First-principles data

Zr3Pd2In (P4/mmm, No. 123) was studied in r2SCAN+SOC, where its DOS within ~0.4 eV of EF equals 0.862 states/eV per atom.

Within optB88-vdW, Mg4PdBi (C2/c, No. 15) is found to have a DOS within ~0.4 eV of EF of 0.311 states/eV per atom.

A neutral ruthenium interstitial (Ru_i) in CsRu2As2 (I4/mmm, No. 139) (25-site supercell) was studied in r2SCAN+rVV10, where its DOS within ~0.4 eV of EF equals 0.793 states/eV per atom.

A tungsten atom occupying a tantalum lattice site (W_Ta) in HfTaC2 (R-3m, No. 166) (site fraction 1/7) was studied in rev-vdW-DF2, where its DOS within ~0.4 eV of EF equals 0.279 states/eV per atom.

Within PBEsol, a neutral palladium vacancy (V_Pd) in YPd4Ga8 (C2/m, No. 12) (26-site supercell) is found to have a DOS within ~0.4 eV of EF of 0.336 states/eV per atom.

A neutral titanium vacancy (V_Ti) in Ti2RuRh (Fm-3m, No. 225) (32-site supercell) was studied in LDA (remark: doubtful), where its DOS within ~0.4 eV of EF equals 0.834 states/eV per atom.

Within r2SCAN-L, neutral antisite boron on the aluminum sublattice (B_Al) (site 2 of 3) in Al3BN2P2 (P3m1, No. 156) (32-site supercell) is found to have a DOS within ~0.4 eV of EF of 0.073 states/eV per atom.

Within HSE06, a neutral platinum vacancy (V_Pt) in PtNiAl2 (I-4m2, No. 119) (36-site supercell) is found to have a DOS within ~0.4 eV of EF of 0.201 states/eV per atom.

Within HSE06, La4AuBr5 (C2/m, No. 12) is found to have a DOS within ~0.4 eV of EF of 0.399 states/eV per atom.

Within LDA, a magnesium atom occupying a silicon lattice site (Mg_Si) in fluorite-type CoSi2 (site fraction 1/16) is found to have a DOS within ~0.4 eV of EF of 0.434 states/eV per atom.

Within optPBE-vdW, a neutral antimony vacancy (V_Sb) (next to 10 Ti) in Ti10AuSb5 (C2, No. 5) (32-site supercell) is found to have a DOS within ~0.4 eV of EF of 1.109 states/eV per atom.

Y8PTe4Se3 (R-3m, No. 166) was studied in PBEsol, where its DOS within ~0.4 eV of EF equals 0.410 states/eV per atom.

A neutral zirconium vacancy (V_Zr) in Zr6NO (R-3, No. 148) (32-site supercell) was studied in PBEsol, where its DOS within ~0.4 eV of EF equals 0.789 states/eV per atom.

A neutral selenium vacancy (V_Se) (site 4 of 5) in TaSn4Se10 (P-3m1, No. 164) (45-site supercell) was studied in r2SCAN+D3(BJ) (remark: doubtful: the cells may differ in a second way, such as a distortion that only some of them made, so their differences needn't come from the stated change), where its DOS within ~0.4 eV of EF equals 0.119 states/eV per atom.

In3Ge (I4/mmm, No. 139) was studied in r2SCAN-L, where its DOS within ~0.4 eV of EF equals 0.441 states/eV per atom.

Within HSE12s, a manganese atom occupying a ruthenium lattice site (Mn_Ru) in TaRuCu (I4mm, No. 107) (site fraction 1/9) is found to have a DOS within ~0.4 eV of EF of 0.138 states/eV per atom.

Rh substituting for Ir in La3IrO7 (Cmcm) (1 in 4) was studied in r2SCAN, where its DOS within ~0.4 eV of EF equals 0.220 states/eV per atom, its DOS spin polarization near EF equals -79.51 %, its total spin magnetic moment of the cell equals 8 Bohr magnetons and its maximum local spin moment equals 1.084 Bohr magnetons.

Hf2VSe6 (R-3, No. 148) was studied in LDA, where its DOS within ~0.4 eV of EF equals 0.479 states/eV per atom, its DOS spin polarization near EF equals 62.57 % and its maximum local spin moment equals 1.113 Bohr magnetons.

Within PBEsol, a neutral chromium vacancy (V_Cr) in NaLi2CrO4 (I-42m, No. 121) (32-site supercell) is found to have a DOS within ~0.4 eV of EF of 0.333 states/eV per atom, a DOS spin polarization near EF of -54.37 %, a total spin magnetic moment of the cell of 2 Bohr magnetons and a maximum local spin moment of 0.526 Bohr magnetons.

Pt5Ag3 (Cmmm, No. 65) was studied in HSE06, where its DOS within ~0.4 eV of EF equals 0.583 states/eV per atom.

Within r2SCAN, CaZn (Cmcm, No. 63) is found to have a DOS within ~0.4 eV of EF of 0.718 states/eV per atom.

Si substituting for Ge (site 2 of 7) in Sn5Ge7 (Cm) (7.14% Si) was studied in OFR2, where its DOS within ~0.4 eV of EF equals 0.083 states/eV per atom.

Within rVV10+SOC, VSe2 (P63/mmc) is found to have a DOS within ~0.4 eV of EF of 0.574 states/eV per atom, a maximum local spin moment of 0.900 Bohr magnetons and a magnitude of the largest atomic orbital magnetic moment of 0.008 Bohr magnetons.

Hf substituting for Sr (next to 8 Ag and 4 Zn) in Sr2Ag3Zn (Fmmm) (1 in 12) was studied in PBEsol, where its DOS within ~0.4 eV of EF equals 0.570 states/eV per atom.

Sr2AgGa (P4/mmm, No. 123) was studied in PBEsol, where its DOS within ~0.4 eV of EF equals 0.678 states/eV per atom.

A neutral Ti vacancy (site 2 of 4) in ZrTi7N8 (Cmmm) (32-atom cell) was studied in PBEsol, where its DOS within ~0.4 eV of EF equals 0.372 states/eV per atom.

Ti8C5 (R-3m) was studied in SCAN, where its DOS within ~0.4 eV of EF equals 0.467 states/eV per atom.

An antimony atom occupying a tungsten lattice site (Sb_W) in Ta2WMoS8 (P-6m2, No. 187) (site fraction 1/4) was studied in r2SCAN+D3(BJ) (remark: doubtful: the cells may differ in a second way, such as a distortion that only some of them made, so their differences needn't come from the stated change), where its DOS within ~0.4 eV of EF equals 0.367 states/eV per atom.

IrGe4 (P3121) was studied in HSE06, where its DOS within ~0.4 eV of EF equals 0.161 states/eV per atom.

Within PBEsol, a neutral hydrogen interstitial defect (H_i) in GaGeSb (R-3m, No. 166) (24-site supercell) is found to have a DOS within ~0.4 eV of EF of 0.187 states/eV per atom.

Within r2SCAN, V2Al (I4/mmm) is found to have a DOS within ~0.4 eV of EF of 0.891 states/eV per atom.

Within HISS, a neutral tellurium vacancy (V_Te) (site 3 of 3) in Cu2GeTe3 (Cc, No. 9) (36-site supercell) is found to have a DOS within ~0.4 eV of EF of 0.030 states/eV per atom.